First-principles data

Within r2SCAN with semicore states, an O atom (bonded to 2 In and 1 Zn at 1.94 to 2.10 Å) (the higher in coupling of 2 such) in a-InGaZnO4 obtained at a quenching rate of 3 K ps⁻¹ (sample 3, generated by quenching, no defect introduced) (remark: such values missed their lab check; a learned potential made the glass) is found to have a ¹⁷O quadrupolar coupling constant C_Q of 5.79 MHz.
An O atom (bonded to 2 In, 1 Ga and 1 Zn at 1.89 to 2.26 Å) in amorphous 10:1:1 indium-gallium-zinc oxide (sample 2, generated by quenching, no defect introduced) was studied in r2SCAN with semicore states (remark: such values missed their lab check; a learned potential made the glass), where its ¹⁷O quadrupolar coupling constant C_Q equals 2.25 MHz.
An O atom (bonded to 1 In, 1 Ga and 1 Zn; to 2 In, 1 Ga and 1 Zn without the defect; 2.42 Å from the defect) at an O vacancy (charge 0; the missing O was bonded to 2 In and 1 Ga; nearest metals In at 1.5 Å, In at 1.6 Å, Ga at 2.9 Å, Ga at 3.1 Å and In at 3.4 Å) in amorphous In-Ga-Zn oxide (In:Ga:Zn = 3:1:2) was studied in LAK on r2SCAN geometries (remark: such values missed their lab check; a learned potential made the glass; it may ionize in a larger cell; includes a lasting rearrangement of the glass), where its ¹⁷O quadrupolar coupling constant C_Q equals 4.55 MHz.
An O atom (bonded to 1 Ga and 3 Zn; 3.55 Å from the defect) at interstitial H (charge +1; as a hydroxyl; nearest metals Zn at 2.5 Å, Zn at 2.6 Å, Zn at 2.6 Å, Zn at 2.9 Å and Zn at 3.0 Å) in amorphous 1:1:2 indium-gallium-zinc oxide was studied in LAK on r2SCAN geometries (remark: such values missed their lab check; a learned potential made the glass; includes a lasting rearrangement of the glass), where its ¹⁷O quadrupolar coupling constant C_Q equals -1.47 MHz.
Within HSE06 on r2SCAN geometries, an O atom (bonded to 2 In and 1 Ga at 1.90 to 2.32 Å) in amorphous In-Ga-Zn oxide (In:Ga:Zn = 3:1:1) (defect-free, quenched sample 4) (remark: such values missed their lab check; a learned potential made the glass) is found to have a ¹⁷O quadrupolar coupling constant C_Q of -3.76 MHz.